Computed values

| formula | space group | case | theory | result |
|---|---|---|---|---|
| hexagonal Ni₃La₂Ge | P6̄m2, hexagonal | +1% biaxial strain in the (0001) plane | HSE | near-Fermi-level density of states (DOS, window half-width ≈ 0.2 eV) 0.434 states/eV per atom; strain energy per atom 2.687 meV/atom; mean in-plane stress σ_∥ (positive = tensile) 1.835 GPa |
| Hf2MnRh | P4/mmm | +0.8% uniaxial strain along [110] | GGA-PBEsol | near-Fermi-level density of states (DOS, window half-width ≈ 0.2 eV) 0.309 states/eV per atom; average Fermi velocity 3.852 10⁵ m/s; strain energy per atom 0.625 meV/atom; uniaxial stress σ (positive in tension) 1.561 GPa |
| orthorhombic La₂CP₃ | Imm2, orthorhombic | - | AM05 | near-Fermi-level density of states (DOS, window half-width ≈ 0.2 eV) 0.311 states/eV per atom |
| tetragonal ZnIrMo | P4mm, tetragonal | - | AM05 | near-Fermi-level density of states (DOS, window half-width ≈ 0.2 eV) 0.404 states/eV per atom |